First-principles data

Crystal; Functional; Result
S for Ge in the film (site 6, with 7 Ti and 2 Si as neighbours) at a contact of amorphous Ti0.62(Si,Ge)0.38 on Si0.5Ge0.5, sample 4; HSE06 (VASP, unrelaxed, k points: 2, spin: True); "segregation energy E_seg from the bulk -2.54 eV; ΔSBH for electrons -0.026 eV"
Al migration along Si⁴⁺-O-Si⁴⁺ in amorphous SiO2 (model B, across site 27, Si-O-Si angle 137°); HSE06 (VASP, on relaxed structures, arrangements: 3); energy difference for the hop (final minus initial) -0.01 eV
Si-site Al at the junction of amorphous Ti0.50(Si,Ge)0.50 with Si0.5Ge0.5 (sample no. 3, layer 4, site no. 1, local environment: 1 Ge, 3 Si); r2SCAN (our DFT code, on VASP's structure); "segregation energy E_seg from the bulk -0.05 eV; ΔSBH for electrons 0.601 eV"
oxygen on the (110) face of tungsten after a 4.6-langmuir dose of O2 at 300 K; kinetic Monte Carlo on BEEF-vdW (VASP, hop ceiling: 0.2, runs: 64); oxygen coverage 0.63 ML
(21-30) ruthenium grain boundary in its second structural form; LDA (CP2K, on a learned potential's structure, mesh ang: 28, transmission mesh ang: 130); area-specific resistance 1.040 fΩ m²
O-doped Mo Σ5(210) GB (tight-site substitution); r2SCAN (our DFT code, on a learned potential's structure, grain ang: 15, mesh ang: 45, relaxed ang: 10); E_seg per defect -2.94 eV
(100) twist grain boundary (Σ5) of copper with a substitutional sulfur impurity on the tightest site; r²SCAN; "excess volume ΔV/A 0.746 angstrom; area-specific resistance 0.622 fΩ m²"
Mo Σ11(332) grain boundary; HSE06 (our DFT code, on a learned potential's structure, mesh ang: 26); grain boundary energy per unit area 2.176 J m-2
P for Si in plane 5 (site 3, with 4 Si as neighbours) at a contact of amorphous Ti0.50(Si,Ge)0.50 on Si0.5Ge0.5, wide sample 4; HSE06 with spin–orbit coupling; "segregation energy E_seg from the bulk -0.59 eV; ΔSBH for electrons -0.375 eV"
O/Y(0001) at +2% strain; RPA (VASP); adsorption energy of oxygen at a coverage of 1/4 ML -6.65 eV
silicon jump along the CH2-Si⁴⁺-O linkage in model A of the interface between (001) silicon and SiO2 (CH2 in place of one oxygen atom, around site 7, Si-O-Si bond angles of 131° and 134°); HSE06 (VASP, on a learned potential's structure); migration barrier height ΔEm 1.02 eV
Si-site Sn at the junction of amorphous Ti0.50(Si,Ge)0.50 with Si0.5Ge0.5 (sample no. 13, layer 5, site no. 1, local environment: 3 Ge, 1 Si); r2SCAN (our DFT code, on VASP's structure, spin orbit: False); "segregation energy E_seg from the bulk 0.03 eV; ΔSBH for electrons -0.009 eV"
O/Cu(111) at +3% strain; the mean of r2SCAN and BEEF-vdW; "adsorption energy of oxygen at a coverage of 1/4 ML -1.69 eV; adsorption energy E_ads of the O added between 1/4 and 1/2 ML -0.48 eV; adsorption energy E_ads of the O added between 1/2 and 1 ML 1.13 eV; adsorbate-induced work function change at 1/4 ML 1 eV; perpendicular O vibrational frequency at 1/4 ML 427 cm-1; ΔE_swap of the top two layers with O adsorbed 0.00 eV per atom"
Σ11(113) grain boundary in iridium with phosphorus replacing the host atom at the most spacious site; r2SCAN (VASP, on a learned potential's structure, cutoff ev: 450, mesh ang: 32); "E_seg per defect -1.69 eV; grain boundary energy per unit area -1.61 J m-2"
substitutional B on Si site 4 of plane 4, with 4 Si nearest neighbors, in sample 4 of an amorphous Ti0.33Si0.67 contact to Si; r²SCAN; "change in volume relative to the undoped structure -8.99 Å3; energy left over after taking out the dopant atom 0.0022 eV; absolute residual ΔV after dopant removal 0.015 Å3"
silicon atom jump along Si(0)-Si(III)-O at the interface between Si(110) and SiO2 (model A, entry 8, with Si-Si distance 2.34 Å and Si-O-Si angle 134°); r2SCAN (VASP, on a learned potential's structure, mesh: 2); energy difference for the hop (final minus initial) -0.620 eV